Computed values

GGA-PBEsol predicts that a (110) thin film of lead selenide (with a thickness of about 9 Å) has a unit-cell parameter a of 4.314 Å, a unit cell dimension b of 6.101 Å, a mean NN distance of 2.854 Å and a thickness t measured between outermost atomic centres of 6.366 Å.
GGA-PBEsol predicts that a free-standing 2D crystal of HfSeSn2Te5 has a mean density of states in a window of roughly ±0.4 eV centred on E_F of 0.368 states/eV per atom.